Calculated properties

- Sr2Ni3 (Immm): DFT-PBEsol DOS within ~0.2 eV of E$_F$ 0.648 states/eV per atom, VRH shear modulus G 28.84 GPa, E$_{VRH}$ 74.57 GPa, Poisson's ratio ν$_H$ in the Hill approximation 0.293, longitudinal wave speed c$_L$ in a polycrystal 4.052 km/s, polycrystalline transverse sound velocity 2.194 km/s
- tetragonal Fr$_2$KCdF$_6$ (No. 87): SG4 DOS within ~0.4 eV of E$_F$ 0.634 states/eV per atom
- tetragonal Ir$_3$InAl$_2$ (No. 123), (110) surface, 10.5 Å thick: PET-MAD-S 1.6 (machine-learned potential) surface energy σ 1.94 J m-2
- monoclinic La$_3$LuCo$_2$Sn$_5$ (No. 8): DFT-HSE06 formation energy per atom -0.55 eV atom⁻¹
- orthorhombic Rh$_2$B (No. 62), (010) surface, 7.5 Å thick: DFT-r2SCAN DOS within ~0.2 eV of E$_F$ 0.982 states/eV per atom
- rhombohedral ordered Mg$_{0.25}$Hg$_{0.5}$Zn$_{0.25}$S (No. 160), (11$\bar{2}$0) surface, 8.0 Å thick: HISS theoretical E$_g$ (direct) 2.910 eV
- PtNi5 (P-3m1), (10-10) surface, 8.9 Å film: DFT-PBEsol DOS within ~0.2 eV of E$_F$ 1.641 states/eV per atom, spin polarisation in the vicinity of the Fermi level -70.52 %, maximum site-projected spin moment 0.813 μ_B
- CsK2OsO4 (I-4m2), (100) surface, 9.6 Å film: DFT-r2SCAN VBM depth below vacuum 3.26 eV
- Ta2Mo3CrC6 (P3m1), B substituting for C (site 1 of 6), 1 in 24: DFT-PBEsol DOS within ~0.4 eV of E$_F$ 0.473 states/eV per atom
- Na3ScBr6 (P-31c), (0001) surface, 12.9 Å film: DFT-HSE06 electron affinity χ 3.42 eV
- TbFe2Si2 (I4/mmm), neutral Tb vacancy, 25-atom cell: DFT-PBEsol (remark: not the ground state) DOS within ~0.4 eV of E$_F$ 1.655 states/eV per atom, spin polarisation in the vicinity of the Fermi level -60.50 %, net magnetic moment of the simulation cell (spin only) 28.3 μ_B, maximum site-projected spin moment 5.953 μ_B
- tetragonal ordered In$_{0.2}$Al$_{0.8}$N (No. 82), (100) surface, 3.5 Å thick: DFT-r2SCAN electron affinity χ 5.16 eV
- rhombohedral ordered Cd$_{0.8}$Zn$_{0.2}$O (No. 160), $\mathrm{Cu_{Zn}}$ defect, 1 of 4 replaced: MACE-MPA-0 (machine-learned potential) energy of substitution 2.26 eV
- K2NaGaH6 (Fm-3m): PET-OMAD-S (machine-learned potential) formation energy per atom -0.17 eV atom⁻¹
- Rh3Pt (Pm-3m), neutral Rh vacancy, 32-atom cell: DFT-HSE06 DOS within ~0.4 eV of E$_F$ 0.990 states/eV per atom
- tetragonal HfRuPdGa (No. 119): PET-OMAD-S (machine-learned potential) formation energy per atom -0.66 eV atom⁻¹
- trigonal Cd$_2$HgS$_3$ (No. 156): DFT (LDA) theoretical energy separation between the highest filled and lowest empty states 0.152 eV
- tetragonal Ga$_2$NP (No. 115): DFT-r2SCAN theoretical maximum gap around the Fermi energy 0.923 eV, theoretical energy separation between the highest filled and lowest empty states 0.923 eV
- monoclinic TaIrO$_4$ (No. 12): DFT-PBEsol (remark: doubtful) orientationally averaged effective hole mass (harmonic average) 0.586 m₀
- tetragonal TiS$_2$ (No. 141), $\mathrm{Al_{Ti}}$ defect, 1 of 8 replaced: DFT-HSE06 theoretical energy separation between the highest filled and lowest empty states 0.000 eV
- monoclinic Mo$_4$Pd$_3$Pt$_5$ (No. 5): AM05 (remark: doubtful: it includes the strain energy of another functional's geometry) mixing energy relative to MoPt$_2$ and MoPd$_2$ in the Immm structure -16.50 meV per atom
- rhombohedral Ba$_2$Mg$_3$Al (No. 166), $\mathrm{Vac_{Al}}^{×}$ defect, 24-atom simulation cell, with respect to the elemental phases: DFT-r2SCAN E$_{form}$ 0.84 eV
- cubic Pd$_2$AgZn (No. 225): DFT (LDA) DOS within ~0.4 eV of E$_F$ 0.236 states/eV per atom
- chalcopyrite CdGeP$_2$, $\mathrm{Rh_{Cd}}$ defect, 1 of 8 replaced: DFT-HSE06 (remark: doubtful: it includes the strain energy of another functional's geometry) energy of substitution 0.34 eV
- orthorhombic NiPd$_7$Cu$_2$ (No. 38): DFT-HSE06 (remark: doubtful) formation energy per atom -0.16 eV atom⁻¹
- Ti4Rh5Al (P4/mmm): r²SCAN+SOC DOS within ~0.2 eV of E$_F$ 0.893 states/eV per atom
- Pt7Cu4 (P-1), (010) surface, 4.6 Å film: r²SCAN+SOC vacuum work function 5.33 eV
- Al2Ga3N3As2 (C2): MS-PBEl formation energy per atom -0.39 eV atom⁻¹
- rhombohedral BaCa$_2$As$_2$O$_8$ (No. 148), $\mathrm{Vac_{As}}^{×}$ defect, cell size N$_{atoms}$ = 26: DFT-r2SCAN (remark: doubtful: the cell, or its vacuum, may be too small for this result) average outward movement of the atoms coordinating the defect site 0.746 Å, maximum host-atom displacement Δr$_{max}$ 1.309 Å
- orthorhombic Os$_3$O$_6$Br$_5$Cl (No. 42): r²SCAN+D3(BJ) mass density 5.973 g/cm^3, mean NN distance 2.101 Å, lattice constant a 5.244 Å, b lattice parameter 15.74 Å, cell parameter along the c axis 14.85 Å, average Cl nearest-neighbor distance 2.341 Å
- Sn3GeSi6 (Cm), Ga substituting for Sn (site 1 of 3), 1 in 9: DFT (LDA) theoretical energy separation between the highest filled and lowest empty states 0.000 eV
- YTi2Pd9 (P4/mmm), Pt substituting for Pd (site 4 of 4), 1 in 18: optB88-vdW (remark: doubtful: it includes the strain energy of another functional's geometry) energy of substitution -0.34 eV